Relaxed structures from a DFT study of interstitial H in amorphous In-Hf oxide (In:Hf = 5:1)

They can include metastable forms and reference structures, such as a clean host or a free molecule. Learned potentials proposed many of the starting structures, and made any amorphous part.

A periodic cell (HHf10In50O95, charge -1), relaxed in r2SCAN:
156
Lattice="12.6403 0 0 0 12.6403 0 0 0 12.6403" pbc="T T T"
O 5.457 5.763 0.143
In 3.524 6.859 0.052
O 11.999 9.514 0.126
O 12.636 4.301 0.181
O 2.886 4.797 0.205
In 1.454 9.571 0.168
O 8.049 5.89 0.268
O 1.785 11.778 0.308
In 12.575 0.136 0.619
O 9.212 8.948 0.571
In 0.117 6.468 0.787
Hf 7.448 9.913 0.782
In 9.6 6.987 1.2
O 6.576 7.957 1.196
In 10.597 10.395 1.332
O 7.166 1.006 1.485
In 4.069 11.006 1.54
In 8.871 2.385 1.64
O 12.196 1.677 1.898
O 10.367 4.055 1.87
Hf 6.678 5.696 1.859
O 6.182 11.072 1.893
O 8.793 11.144 2.04
O 2.045 2.894 2.131
O 4.993 4.16 2.121
O 3.379 6.863 2.135
O 1.593 9.464 2.232
In 12.497 3.664 2.338
O 11.405 7.444 2.26
O 11.914 11.65 2.424
O 7.63 3.902 2.509
O 0.829 5.476 2.497
In 2.907 4.848 2.567
H 7.753 9.294 2.946
O 8.597 6.306 2.966
O 3.124 12.1 3.096
Hf 7.463 12.215 3.09
O 9.391 1.055 3.195
In 6.111 8.665 3.225
O 4.283 9.549 3.2
In 1.045 11.009 3.499
In 2.434 1.466 3.576
In 6.026 3.074 3.586
O 6.022 6.569 3.558
In 2.648 8.189 3.556
In 11.548 0.897 3.661
In 9.684 4.49 3.807
Hf 11.643 7.794 4.246
O 7.008 1.334 4.291
O 11.594 3.144 4.281
O 0.895 0.26 4.437
O 4.307 2.099 4.466
O 9.832 8.839 4.454
O 5.938 11.55 4.543
O 0.941 7.357 4.601
O 12.185 9.861 4.605
O 2.949 4.805 4.718
In 8.476 7.33 4.807
O 10.501 6.124 4.928
In 3.956 10.944 4.893
O 2.2 9.862 4.985
O 8.413 11.584 4.954
In 10.343 10.828 5.07
O 8.656 3.362 5.206
O 5.647 4.338 5.32
O 6.768 8.482 5.327
In 8.96 1.26 5.361
O 1.803 2.529 5.424
O 3.748 7.47 5.407
O 10.837 0.272 5.492
In 5.535 6.441 5.618
In 5.582 0.731 5.713
In 2.044 6.186 6.012
Hf 3.755 3.459 6.072
In 12.488 3.137 6.181
In 7.037 10.387 6.284
O 7.59 6.075 6.411
O 3.77 12.545 6.374
O 11.62 7.942 6.454
In 0.673 9.487 6.454
In 7.312 3.951 6.642
In 1.8 0.738 6.69
O 4.848 10.166 6.751
O 5.894 2.385 6.995
O 0.57 5.016 7.047
In 11.193 5.968 7.022
O 10.73 3.955 7.143
O 10.682 10.735 7.106
O 1.443 11.388 7.191
In 3.845 8.502 7.301
O 6.581 12.237 7.309
O 3.804 5.067 7.389
O 1.825 7.799 7.38
O 8.981 1.191 7.478
O 3.082 2.32 7.569
O 0.081 1.65 7.679
O 5.393 7.15 7.839
O 8.171 9.236 7.812
In 10.468 8.911 8
In 10.487 12.469 8.177
O 9.71 6.8 8.26
In 7.539 7.169 8.32
In 4.729 11.743 8.332
In 7.044 1.299 8.544
O 0.114 9.361 8.479
O 7.826 3.397 8.634
In 9.948 3.222 8.888
In 0.777 4.859 9.245
Hf 4.403 5.831 9.241
In 1.443 11.169 9.214
O 3.198 8.835 9.281
O 5.881 10.278 9.398
O 5.11 0.859 9.511
In 3.59 2.342 9.547
O 12.31 6.63 9.471
Hf 1.266 8.001 9.501
O 2.42 6.175 9.62
O 1.992 0.633 9.679
O 10.596 1.382 9.686
O 12.216 12.09 9.659
Hf 0.109 1.62 9.794
O 6.546 5.787 9.777
O 9.435 11.396 9.799
O 11.815 3.593 9.982
In 7.902 9.981 9.964
O 1.666 3.194 10.056
O 10.497 8.875 10.073
O 3.475 11.199 10.084
O 4.637 4.081 10.184
O 8.147 7.824 10.299
In 10.189 6.818 10.375
O 7.652 1.191 10.539
O 9.363 4.651 10.514
In 7.31 4.024 10.615
Hf 4.541 9.506 10.731
O 1.047 9.715 10.725
O 4.615 7.395 10.876
In 11.525 10.424 10.878
In 9.456 0.373 11.246
In 3.011 0.075 11.52
In 6.715 7.149 11.695
O 6.483 9.383 11.674
O 0.402 1.52 11.804
O 3.45 2.111 11.881
In 10.744 4.003 12.023
O 6.493 2.85 12.132
O 7.739 11.679 12.128
Hf 6.524 0.655 12.237
O 1.526 7.454 12.232
In 1.653 3.166 12.309
O 10.9 6.269 12.289
O 10.869 11.912 12.348
O 9.675 2.217 12.394
In 4.693 3.774 12.531
O 3.675 9.57 12.616
O 4.791 12.343 12.57

A periodic cell (HHf10In50O95, charge -1), relaxed in HSE06:
156
Lattice="12.6403 0 0 0 12.6403 0 0 0 12.6403" pbc="T T T"
In 3.518 6.828 0.082
O 12.003 9.558 0.121
O 12.624 4.295 0.186
O 2.883 4.776 0.211
O 5.46 5.755 0.157
In 1.452 9.578 0.158
O 8.047 5.921 0.285
O 1.74 11.79 0.251
In 12.566 0.153 0.598
O 9.218 8.961 0.588
In 0.106 6.446 0.816
Hf 7.451 9.929 0.78
In 9.6 7.006 1.208
O 6.564 7.982 1.188
In 10.588 10.433 1.311
O 7.162 1.031 1.498
In 4.09 11.011 1.549
In 8.879 2.39 1.658
O 12.168 1.668 1.888
O 10.369 4.031 1.91
Hf 6.688 5.686 1.863
O 6.188 11.08 1.895
O 8.79 11.144 2.047
O 4.984 4.145 2.124
O 2.038 2.882 2.17
O 3.375 6.839 2.159
O 1.624 9.495 2.221
In 12.502 3.635 2.343
O 11.404 7.43 2.271
O 11.918 11.648 2.404
O 7.617 3.895 2.511
O 0.822 5.441 2.502
In 2.895 4.828 2.583
H 7.753 9.296 2.949
O 8.612 6.299 2.974
O 3.14 12.103 3.084
Hf 7.468 12.224 3.098
O 9.385 1.051 3.196
In 6.116 8.657 3.219
O 4.299 9.547 3.204
In 2.656 8.204 3.542
In 1.038 11.012 3.485
In 11.553 0.883 3.65
In 2.448 1.456 3.592
In 6.018 3.067 3.582
O 6.044 6.572 3.56
In 9.708 4.49 3.826
O 7.015 1.342 4.304
O 11.623 3.123 4.296
Hf 11.645 7.796 4.259
O 0.898 0.258 4.398
O 4.317 2.097 4.476
O 9.837 8.828 4.478
O 5.932 11.569 4.542
O 0.955 7.372 4.585
O 12.184 9.869 4.619
O 2.94 4.797 4.732
In 8.471 7.329 4.796
O 10.509 6.119 4.936
In 3.961 10.956 4.882
O 2.206 9.881 4.966
O 8.402 11.561 4.952
In 10.331 10.818 5.087
O 8.691 3.359 5.22
O 5.654 4.335 5.321
O 6.779 8.481 5.319
In 8.971 1.255 5.356
O 1.822 2.507 5.444
O 3.764 7.461 5.407
O 10.825 0.245 5.454
In 5.545 6.434 5.61
In 5.592 0.729 5.72
In 2.046 6.2 5.992
Hf 3.761 3.461 6.077
In 12.512 3.141 6.184
In 7.028 10.382 6.276
O 7.592 6.068 6.41
In 0.702 9.511 6.434
O 3.781 12.543 6.369
O 11.633 7.929 6.456
In 7.326 3.942 6.629
In 1.829 0.751 6.721
O 4.844 10.165 6.736
O 5.932 2.377 6.988
O 0.578 5.029 7.034
In 11.19 5.964 7.018
O 10.619 10.732 7.122
O 10.762 3.957 7.167
O 1.457 11.407 7.203
O 1.848 7.819 7.348
In 3.876 8.494 7.292
O 6.574 12.224 7.312
O 3.812 5.064 7.396
O 8.962 1.153 7.463
O 3.112 2.317 7.579
O 0.115 1.677 7.682
O 5.404 7.14 7.84
O 8.153 9.217 7.815
In 10.482 8.897 7.99
In 10.415 12.434 8.22
O 9.72 6.8 8.265
In 7.546 7.154 8.322
In 4.73 11.738 8.327
O 0.125 9.374 8.435
In 7.039 1.293 8.541
O 7.844 3.395 8.627
In 9.957 3.233 8.895
In 0.77 4.86 9.227
Hf 4.395 5.835 9.243
In 1.425 11.176 9.22
O 3.221 8.812 9.267
Hf 1.272 8.004 9.439
O 5.865 10.273 9.393
O 5.094 0.861 9.479
O 12.318 6.63 9.463
In 3.585 2.346 9.556
O 2.405 6.178 9.605
O 1.97 0.627 9.702
O 10.579 1.38 9.674
O 12.19 12.074 9.656
Hf 0.098 1.617 9.786
O 6.538 5.786 9.788
O 9.388 11.385 9.827
In 7.878 9.953 9.934
O 1.654 3.202 10.038
O 11.81 3.595 9.983
O 10.521 8.874 10.053
O 3.464 11.197 10.065
O 4.607 4.091 10.185
O 8.15 7.809 10.302
In 10.199 6.828 10.38
O 7.637 1.181 10.535
O 9.364 4.647 10.52
In 7.316 4.03 10.598
Hf 4.531 9.504 10.73
O 1.047 9.68 10.7
O 4.602 7.396 10.919
In 11.524 10.419 10.883
In 9.437 0.382 11.254
In 3.019 0.068 11.516
In 6.709 7.158 11.709
O 6.496 9.392 11.658
O 0.366 1.556 11.798
O 3.43 2.116 11.867
In 10.749 3.994 12.013
O 6.477 2.866 12.098
O 7.735 11.709 12.163
Hf 6.523 0.673 12.254
In 1.639 3.181 12.267
O 10.891 6.268 12.296
O 1.533 7.452 12.335
O 10.861 11.931 12.331
O 9.655 2.233 12.401
In 4.686 3.773 12.53
O 3.67 9.632 12.607
O 4.784 12.38 12.586

A periodic cell (HHf10In50O95, charge -1), relaxed in r2SCAN:
156
Lattice="12.6403 0 0 0 12.6403 0 0 0 12.6403" pbc="T T T"
O 3.638 9.514 0.013
O 4.728 12.349 0.028
In 3.541 6.961 0.103
O 11.907 9.427 0.065
O 0.044 4.258 0.209
O 2.892 4.863 0.187
In 1.373 9.574 0.158
O 5.474 5.931 0.251
O 8.056 5.901 0.335
O 1.664 11.761 0.259
In 12.462 0.147 0.541
Hf 7.61 9.954 0.577
In 0.178 6.412 0.797
O 9.219 8.839 1.109
In 9.686 6.853 1.261
In 10.601 10.38 1.339
O 6.746 8.125 1.351
O 6.994 1.052 1.569
In 4.127 10.976 1.551
In 8.832 2.401 1.652
O 10.404 4.039 1.884
Hf 6.734 5.687 1.928
O 6.272 10.819 1.948
O 8.76 11.219 1.921
O 12.387 1.624 1.966
O 2.142 2.905 2.095
O 5.005 4.219 2.138
O 3.41 6.892 2.187
O 1.466 9.407 2.225
In 12.541 3.637 2.348
O 11.497 7.321 2.293
O 11.895 11.65 2.384
O 7.619 3.88 2.512
O 0.894 5.435 2.528
In 2.953 4.862 2.596
O 8.645 6.218 3.025
O 3.084 12.086 3.054
Hf 7.444 12.207 3.063
O 9.415 1.056 3.156
In 6.012 8.7 3.168
O 4.197 9.581 3.203
In 2.409 1.453 3.543
In 6.002 2.975 3.489
In 1.026 11.015 3.461
O 6.095 6.611 3.62
In 2.593 8.203 3.559
In 11.562 0.859 3.662
In 9.786 4.485 3.846
Hf 11.645 7.809 4.246
O 7.05 1.337 4.312
O 11.631 3.125 4.286
O 4.302 2.055 4.439
O 9.823 8.823 4.361
O 0.906 0.243 4.466
O 5.878 11.625 4.48
O 0.945 7.361 4.65
O 12.177 9.882 4.606
O 3.038 4.813 4.75
In 8.466 7.312 4.803
In 3.922 10.992 4.894
O 8.398 11.584 4.902
O 10.56 6.144 4.953
O 6.932 8.739 5.04
O 2.188 9.884 4.964
In 10.309 10.764 5.13
O 8.724 3.381 5.2
O 5.698 4.246 5.242
In 8.992 1.28 5.307
O 1.835 2.531 5.42
O 3.799 7.498 5.397
O 10.828 0.219 5.482
In 5.459 6.299 5.625
In 5.606 0.746 5.723
In 2.098 6.189 6.012
Hf 3.809 3.402 6.083
In 12.533 3.177 6.183
In 7.029 10.434 6.266
O 7.533 6.135 6.387
In 0.711 9.475 6.427
O 3.769 12.582 6.404
O 11.601 8.033 6.494
In 7.323 3.924 6.588
In 1.776 0.738 6.69
O 4.853 10.194 6.71
O 5.873 2.375 7.027
In 11.263 6.043 7.02
O 10.801 4.031 7.13
O 0.637 5.037 7.058
O 10.54 10.721 7.173
O 1.456 11.393 7.219
O 3.98 5.074 7.335
In 3.902 8.517 7.298
O 6.566 12.247 7.311
O 9.048 1.353 7.409
O 1.886 7.79 7.369
O 3.063 2.355 7.611
O 0.072 1.674 7.674
O 5.44 7.19 7.886
O 8.007 9.244 7.878
In 10.473 12.545 8.132
O 9.752 6.821 8.265
In 10.659 8.976 8.289
In 4.644 11.804 8.334
In 7.603 7.18 8.37
O 7.849 3.479 8.547
O 0.226 9.349 8.452
In 7.174 1.218 8.575
In 9.953 3.221 8.805
In 0.823 4.846 9.243
Hf 4.473 5.855 9.249
O 3.229 8.818 9.274
In 1.351 11.177 9.257
O 5.738 10.35 9.4
O 8.801 12.024 9.415
O 12.319 6.645 9.484
Hf 1.342 7.984 9.502
O 5.152 0.844 9.578
In 3.632 2.345 9.578
O 2.468 6.143 9.566
O 12.11 12.092 9.628
O 1.955 0.63 9.705
O 10.594 1.447 9.716
Hf 0.095 1.634 9.796
O 6.62 5.817 9.833
In 7.747 10.286 9.768
O 11.847 3.634 9.952
O 1.711 3.196 10.098
O 3.405 11.189 10.128
O 4.742 4.085 10.193
In 10.239 6.527 10.337
O 8.458 7.676 10.445
O 7.592 1.635 10.601
In 7.297 3.892 10.568
O 9.384 4.516 10.551
O 1.032 9.649 10.718
Hf 4.498 9.483 10.754
In 11.31 10.236 10.832
O 4.609 7.361 10.864
In 9.34 0.437 11.218
H 9.018 8.948 11.238
O 9.029 9.926 11.443
In 2.963 0.063 11.553
O 6.433 9.281 11.614
In 6.791 7.105 11.672
O 0.374 1.579 11.809
O 3.547 2.105 11.884
In 10.819 3.887 12.025
O 7.564 11.978 12.08
O 1.533 7.445 12.237
Hf 6.35 0.862 12.27
O 6.502 3.019 12.337
In 1.725 3.144 12.347
O 10.952 6.194 12.289
O 10.801 11.889 12.252
O 9.758 2.131 12.489
In 4.701 3.926 12.536

A periodic cell (HHf10In50O95, charge -1), relaxed in HSE06:
156
Lattice="12.6403 0 0 0 12.6403 0 0 0 12.6403" pbc="T T T"
O 11.914 9.5 0.025
O 3.627 9.561 0.016
O 4.72 12.381 0.039
In 3.524 6.925 0.138
In 1.371 9.578 0.137
O 0.034 4.254 0.213
O 2.889 4.832 0.21
O 1.63 11.77 0.198
O 5.471 5.929 0.281
O 8.048 5.92 0.358
In 12.452 0.147 0.509
Hf 7.601 9.941 0.575
In 0.155 6.388 0.84
O 9.246 8.851 1.057
In 9.675 6.873 1.272
In 10.591 10.409 1.305
O 6.79 8.127 1.42
O 7.008 1.056 1.558
In 4.151 10.982 1.557
In 8.851 2.409 1.673
O 12.241 1.63 1.899
O 10.401 4.025 1.922
Hf 6.741 5.687 1.949
O 6.272 10.832 1.94
O 8.752 11.197 1.921
O 2.096 2.876 2.147
O 4.98 4.2 2.155
O 3.405 6.864 2.218
O 1.49 9.44 2.209
In 12.544 3.598 2.345
O 11.485 7.322 2.306
O 11.898 11.638 2.349
O 7.59 3.868 2.489
O 0.875 5.396 2.542
In 2.93 4.835 2.612
O 8.664 6.201 3.042
O 3.117 12.087 3.053
Hf 7.45 12.211 3.057
O 9.395 1.038 3.151
In 6.003 8.681 3.199
O 4.21 9.579 3.209
In 1.02 11.02 3.441
In 6.003 2.974 3.497
In 2.595 8.223 3.536
In 11.557 0.836 3.631
In 2.439 1.435 3.574
O 6.121 6.598 3.66
In 9.837 4.49 3.873
O 7.048 1.336 4.314
O 11.66 3.11 4.298
Hf 11.645 7.814 4.264
O 0.892 0.25 4.383
O 9.824 8.804 4.402
O 4.317 2.055 4.462
O 5.878 11.632 4.489
O 0.962 7.378 4.621
O 12.174 9.893 4.612
O 3.014 4.8 4.766
In 8.45 7.303 4.799
O 2.194 9.908 4.945
In 3.928 11.004 4.893
O 8.392 11.569 4.897
O 10.582 6.14 4.97
O 6.949 8.749 5.038
In 10.297 10.755 5.14
O 8.745 3.376 5.186
In 8.997 1.271 5.294
O 5.706 4.227 5.261
O 10.819 0.199 5.439
O 3.821 7.483 5.399
O 1.855 2.494 5.454
In 5.623 0.739 5.736
In 5.461 6.271 5.651
In 2.091 6.212 5.986
Hf 3.811 3.412 6.083
In 12.553 3.181 6.18
In 7.021 10.437 6.256
O 7.54 6.131 6.396
In 0.735 9.515 6.405
O 3.79 12.581 6.417
O 11.636 8.028 6.496
In 7.356 3.916 6.579
O 4.854 10.197 6.712
In 1.827 0.768 6.769
O 5.953 2.349 7.031
O 0.648 5.049 7.043
In 11.266 6.051 7.029
O 10.83 4.043 7.146
O 10.498 10.721 7.18
O 1.46 11.428 7.231
O 4.01 5.082 7.33
O 1.908 7.819 7.328
In 3.94 8.505 7.282
O 6.569 12.227 7.33
O 9.045 1.331 7.386
O 3.113 2.364 7.63
O 0.099 1.707 7.676
O 5.459 7.184 7.904
O 7.962 9.246 7.886
In 10.45 12.537 8.143
O 9.77 6.856 8.273
In 10.703 8.981 8.282
In 7.614 7.184 8.385
O 0.243 9.375 8.411
In 4.657 11.797 8.351
O 7.889 3.506 8.537
In 7.177 1.226 8.556
In 9.973 3.237 8.808
In 0.812 4.848 9.224
O 3.27 8.786 9.247
Hf 4.466 5.864 9.261
In 1.336 11.176 9.266
Hf 1.36 7.987 9.428
O 8.81 12.042 9.425
O 2.446 6.142 9.537
O 12.319 6.652 9.469
O 5.738 10.368 9.456
O 5.137 0.849 9.569
In 3.635 2.354 9.601
O 12.102 12.094 9.617
O 1.944 0.627 9.708
O 10.592 1.458 9.696
In 7.743 10.325 9.727
Hf 0.093 1.636 9.789
O 6.612 5.807 9.854
O 11.848 3.645 9.955
O 1.702 3.205 10.079
O 3.394 11.181 10.11
O 4.702 4.101 10.203
In 10.248 6.529 10.348
O 8.457 7.635 10.454
O 7.586 1.643 10.573
In 7.319 3.888 10.557
O 9.396 4.526 10.551
O 1.086 9.593 10.686
Hf 4.482 9.464 10.768
In 11.259 10.245 10.816
O 4.563 7.335 10.902
In 9.327 0.47 11.213
H 8.952 8.925 11.184
O 8.966 9.902 11.396
In 2.973 0.054 11.541
In 6.782 7.081 11.679
O 6.388 9.221 11.663
O 0.348 1.601 11.798
O 3.511 2.108 11.88
In 10.822 3.888 12.023
O 7.563 11.983 12.068
O 10.771 11.913 12.226
Hf 6.355 0.863 12.273
O 6.474 3.017 12.292
In 1.704 3.156 12.305
O 10.941 6.191 12.305
O 1.53 7.436 12.36
O 9.705 2.178 12.473
In 4.698 3.923 12.55
